Calculated properties

Calculations on an O atom (bonded to 1 In and 3 Zn; to 1 In and 4 Zn without the defect; 2.75 Å from the defect) at an O vacancy holding one H (charge -1; as H on metal; the missing O was bonded to 2 In and 1 Zn; nearest metals In at 1.8 Å, In at 1.9 Å, Zn at 2.2 Å, Ga at 3.3 Å and Zn at 3.5 Å) in amorphous InGaZnO4 (cooled at 3 K/ps) with LAK on r2SCAN geometries (remark: such values missed their lab check; a learned potential made the glass; it may ionize in a larger cell; metals trap two of the electrons, and in HSE06 such forms are almost never as stable as charge +1) yield a ¹⁷O C_Q of 2.00 MHz. Calculations on the reactant-side complex (gas-phase ligand exchange, RhCl₃ + BBr₃ → RhBrCl₂ + BBr₂Cl) (S = 0) with ωB97X-D3(BJ) (remark: a ground state's spin is unsure) yield an entropy change from the isolated reactants at 298 K and 1 bar of -170.6 J/(mol K). Calculations on I trapped at a vacancy of Ru in RuSi (space group Pm-3m) (I next to 8 Si and 6 Ru, including the vacancy's formation, I taken from I2 gas, removed Ru referred to the pure element) with RPBE on rescaled r2SCAN geometries (remark: not checked against measurements) yield a solution energy without ZPE correction of 8.66 eV and a dissolution energy with r2SCAN zero-point correction of 8.67 eV. Calculations on the gas-phase dissociation Se(OH)(OtBu) → Se(OtBu) + OH with r2SCAN-D4//ωB97X-D3(BJ) (remark: not checked against measurements) yield a bond dissociation energy D_0 of 2.77 eV. Calculations on an O atom (bonded to 2 Si at 1.65 to 1.68 Å and 1 La at 2.48 Å; bonded to the added La; 0.6 Å into the amorphous SiO2 from the interface) at an O vacancy with 2 La in place of Hf and Zr beside it (charge 0; 0.8 Å into the orthorhombic Hf0.5Zr0.5O2 from the interface) in a stack of (100)-oriented orthorhombic Hf₀.₅Zr₀.₅O₂ on amorphous SiO₂ with HSE06 ΔSCF (remark: atoms' shifts narrowly missed their lab check; one small model of the interface; the alloy is an ordered stand-in; includes a wider rearrangement of the stack; atoms move off their sites; includes this model's interface dipole) yield an O 1s core-level binding-energy shift relative to the mean line inside the defect-free orthorhombic Hf₀.₅Zr₀.₅O₂ of 2.52 eV. With rev-vdW-DF2, we obtain for the reaction 1/3 [CuI]3(g) + 1/8 Si2H6(g) → Cu(s) + 1/4 SiI4(g) + 3/8 H2(g) (remark: this method missed its lab check, putting depositions too far uphill) a reaction energy (electronic) of -0.58 eV, a reaction free energy at 200 °C with each gas at 1 bar of -0.56 eV, a reaction free energy at 300 °C with each gas at 1 bar of -0.56 eV and a reaction free energy at 400 °C with each gas at 1 bar of -0.55 eV. Calculations on interstitial Ga near the interface of amorphous Al2O3 on amorphous InGa3Zn2O8 (1.8 Å into the amorphous InGa3Zn2O8 from interface 1, bonded to 4 O at charge +3, bonded to 3 O + 1 Zn at charge +1, Fermi level at the VBM of amorphous InGa3Zn2O8, against α-Ga) with DFT-r2SCAN (remark: one site in one model; includes a wider rearrangement of the stack; not converged with the cell's size; not checked against measurements) yield a formation energy of the +1 charge state of -1.71 eV. Calculations on BH₃* on Ir(211) at an acac precoverage of 1.6 nm⁻² (1.82 nm² cell, acac: acetylacetonate) with optB88-vdW//rev-vdW-DF2 (remark: the same calculation in rev-vdW-DF2 missed its lab check on clean surfaces; a bond is so stretched that an adsorbate may be little more than its pieces; an adsorbed state may be short-lived; the layer has a lower arrangement that the search missed; the search may have missed a lower arrangement of the layer) yield an E_ads (negative if bound) of -1.90 eV. Calculations on the removal of one surface atom as PBr3(g) on Br-covered InP(110) at a coverage of 10.9 Br atoms/nm², starting from the clean surface (1.47 nm² surface cell) with RPBE//r2SCAN+rVV10 (remark: not checked against measurements; a rebuilt layer, which a real surface needn't reach; an upper bound) yield a minimum removal energy over the sites sampled, any ligands coming from the surface of 1.36 eV. With r2SCAN+rVV10, we obtain for the etch step *NH + HI(g) → I (on 1 Ga) + *NH-H (HI splitting its H-I bond) on slab of GaN(101̄0) with one OH adsorbed at each top-layer Ga site and one H at each top-layer N site (0.99 nm² surface cell) a length of the newly formed N–H bond in the product of 1.02 Å. With optB88-vdW//rev-vdW-DF2, we obtain for atomic oxygen bound to Rh(211) in the presence of 1.7 preadsorbed acac ligands per nm² (1.78 nm² cell, acac: acetylacetonate) (remark: the same calculation in rev-vdW-DF2 missed its lab check on clean surfaces; the clean surface's cell may differ in width) a shift in adsorption energy vs. the clean surface (positive if weaker) of -0.03 eV. Calculations on the gas-phase ligand exchange MoH2Cl2 + AlH3 → MoH3Cl + AlH2Cl with PW6B95-D3(BJ)//ωB97X-D3(BJ) (remark: not checked against measurements) yield an enthalpy of reaction at 298 K of -9.0 kJ mol⁻¹. With RPBE, we obtain for O diffusion in the W bulk (remark: the same calculation in r2SCAN missed its lab check) a migration energy of the O interstitial of 0.21 eV. With PBEsol on HSE06 geometries, we obtain for Nb on Zr's site next to a vacancy of O in monoclinic ZrO2 (space group P21/c) (charge 0, spin 1/2, on the O site with 4 Zr at a mean 2.21 Å, about C1 symmetry, nucleus: Nb with 6 O at 2.04 to 2.26 Å, part of the defect and with the most spin) (remark: transition-metal guests' couplings missed their lab check; much of the isotropic part may be the PAW potential's error; the PAW potential put a test molecule's isotropic part far off; the orbital term is left out, and may be large) an A_iso(⁹³Nb) of -82.8 MHz. Calculations on B diffusion along the coincident-site Cu(111)/TaN(0001) heterointerface (N-terminated, WC-type TaN) (4:3 lattice match, 30° rotation, strains of -0.6% and -0.6% in TaN) with DFT-r2SCAN (remark: this method missed its lab check; an idealized interface) yield an energy of substitutional B relative to the lowest-energy B configuration there of 0.00 eV and an interstitial B energy relative to the most stable B site there of 0.26 eV. With DFT-HSE06, we obtain for a vacancy–niobium defect pair (V_O–Nb_Hf) in monoclinic hafnia (charge -1, spin 1, on the O site with 4 Hf at a mean 2.20 Å, about C1 symmetry, nucleus: O with 3 Hf at 2.14 to 2.17 Å and 1 Nb at 2.24 Å, 2.24 Å from the atom with the most spin) a ¹⁷O A_iso of 0.96 MHz, a ¹⁷O anisotropic hfi parameter (A∥ − a)/2 of 1.88 MHz, a local spin population from Voronoi analysis of 0.064 electrons and a p-orbital spin population in the atom's PAW sphere of 0.009 electrons. With r2SCAN+rVV10 with HSE06 band edges, we obtain for a palladium-on-antimony substitution (Pd_Sb) in orthorhombic antimony triselenide (space group No. 62) (Wyckoff position 4c, 5-fold coordinated by Se, mean distance 2.84 Å, elemental reservoirs) (remark: not checked against measurements) a defect formation energy E^f for a mid-gap Fermi level of 0.83 eV and a stable charge state q at midgap EF of -1 e. With DFT-r2SCAN, we obtain for a Zn atom (bonded to 4 O; 3.59 Å from the defect) at an O vacancy (charge 0; the missing O was bonded to 1 Ga and 3 Zn; nearest metals Zn at 1.4 Å, Ga at 1.7 Å, Zn at 1.9 Å, Zn at 2.4 Å and Zn at 3.4 Å) in amorphous oxide of Ga and Zn in the atomic ratio 1:2 (remark: such values missed their lab check; a learned potential made the glass) a C_Q (e²qQ/h) of ⁶⁷Zn of 22.4 MHz and an electric-field-gradient (EFG) asymmetry η of 0.43. Calculations on a recoiling Ga atom in InGaAs2 (CuAu-ordered zinc blende structure, bonded to 4 As, 144-atom cell at 0 K, kicked along [0.33 -1 -0.5], 25° from pointing at a bonded neighbour, on a line that passes 1.0 Å from the As atom 2.3 Å ahead, one trajectory after a recoil of 24.8 eV) with r2SCAN molecular dynamics yield a final number of arsenic vacancies (V_As) of 1, a final number of gallium vacancies (V_Ga) of 0.00, a final number of indium vacancies (V_In) of 0.00, a final count of defect atoms (interstitials + shifted atoms + antisites) of 3, a number of replacement atoms (excluding antisites) of 1 and a final displacement of the primary knock-on atom of 4.8 Å. With rev-vdW-DF2, we obtain for H adatom on Si-precovered (15.3 per nm²), Si-terminated IrSi(011) (axes b < a < c) (surface cell area 1.57 nm²) (remark: this method missed its lab check on clean surfaces; the surface itself rearranges; the layer is metastable) a formation energy with H₂(g) as the reference state of -0.80 eV and a shift in adsorption energy vs. the clean surface (positive if weaker) of -0.44 eV. With rev-vdW-DF2//r2SCAN+rVV10, we obtain for the reaction InCl3(PMe3)* + PMe3(g) → InCl3(PMe3)2* at a top In atom (originally bonded to 5 O) on clean bixbyite In₂O₃(111) (1.78 nm² surface cell) (remark: not checked against measurements; a state may be metastable) a ligand uptake energy (negative = exothermic) of -0.76 eV. With r2SCAN+rVV10, we obtain for a gain peak (mostly the Mo-N stretch of N bonded to Mo and Si) in the infrared difference spectrum (after less before, reacting groups only, field normal to the surface, 20 cm-1 line width) of the step N-MoF5* + N2H4 → N-MoF4(NHNH2)* + HF (earlier: MoF6 binds at N-H and loses F as HF; one surface proton had also moved) on β-Si₃N₄(0001) functionalized with NH₂ at 6.0/nm² and NH at 6.0/nm² (cell area 1.5 nm²) (remark: such values missed their lab check in r2SCAN+rVV10; the product may have lower forms) a harmonic frequency ω of 1091 1/cm. Calculations on the recoil ejection of SiH from the surface of initially clean Si(100)-p(2×2) (asymmetric dimers) with 1.7 H/nm² added (1.18 nm² cell, 0 K, one simulation of a 9.505 eV kick along the outward normal to the whole SiH unit, which is anchored by 3 Si-Si bonds and whose Si sits 1.38 Å below the top atom) with r2SCAN molecular dynamics yield an increase in potential energy at t = 6.91 fs of 1.04 eV, an increase in potential energy at t = 14.36 fs of 3.08 eV, an increase in potential energy at t = 23.42 fs of 5.14 eV, an increase in potential energy at t = 32.84 fs of 6.04 eV, an increase in potential energy at t = 44.25 fs of 6.39 eV and an increase in potential energy at t = 58.58 fs of 6.34 eV. Calculations on rock salt AlN with In on 4.17% of the cation sites and Gd on 4.17% of the cation sites (stress-free, one quasi-random Al44In2Gd2N48 cell) with DFT-PBEsol (remark: the same calculation in HSE06 missed its lab check; 4f levels left out) yield a theoretical band gap (counting any defect levels) of 3.54 eV.